Q: What does BEEF-vdW give for MoCrCN(11-20) (P3m1, no. 156) (film 4.2 angstroms in thickness)?
A: The theoretical band-gap energy is 0.0 eV.

Task: estimate the r2SCAN meta-GGA result for the neutral zinc vacancy (VZn) in ZnHf₂C (R-3m, no. 166) (28-atom simulation cell, with respect to the elemental phases).
Answer: defect formation energy 1.6 eV

Task: estimate the rVV10 result for the neutral tellurium vacancy (VTe) (site 6 of 7) in Ge₂Sb₄SeTe₇ (Pm, no. 6) (28-atom simulation cell, with respect to the elemental phases).
Answer: defect formation energy 1.6 eV

Task: estimate the r2SCAN meta-GGA result for Ga₃In₃P₅As (Pm, no. 6).
Answer: unit cell dimension a 7.000 Å, b 4.033 Å and lattice parameter c 9.929 Å

Q: What does HSE06 hybrid DFT give for orthorhombic perovskite VScO₃ (remark: doubtful: it includes the strain energy of another functional's geometry)?
A: The formation enthalpy is -3.2 eV atom⁻¹.

Task: estimate the rSCAN result for L12 Rh₃Nb (remark: doubtful: the average over energy may be far from the value at the Fermi level itself, and can even change the other way).
Answer: electronic DOS in a window of about ±0.4 eV centered on the Fermi energy 0.603 states/eV per atom

Q: What does DFT (PBEsol) give for NbNaKOF₅(100) (P4/nmm, no. 129) (film 8.9 angstroms in thickness)?
A: The surface formation energy is 0.2 J m⁻².

Task: estimate the HISS result for GaInPAs(010) (Pmm2, no. 25) (film 18.3 angstroms in thickness).
Answer: theoretical band-gap energy 1.5 eV

Task: estimate the DFT-LDA result for ScBa₂O₄(001) (I4/mmm, no. 139) (film 19.8 angstroms in thickness).
Answer: work function 4.5 eV

Task: estimate the r2SCAN+D3(BJ) result for HfSnSSe3 (Pm).
Answer: unit cell dimension a 6.163 Å, b 3.736 Å, lattice parameter c 6.612 Å, crystallographic density D_x 6.180 g/cc, average nearest-neighbor distance 2.613 Å and conventional unit cell angle β 92.00 °

Task: estimate the SCAN+rVV10 result for ordered In₀.₇₅Al₀.₂₅Sb(100) (C2/m, no. 12) (film 21.0 angstroms in thickness) (remark: doubtful: it includes the strain energy of another functional's geometry).
Answer: surface formation energy 0.6 J m⁻²

Q: What does HSE06 hybrid DFT give for Pd₆Pt₃AlLi₂ (C2/m, no. 12)?
A: The formation enthalpy is -0.5 eV atom⁻¹.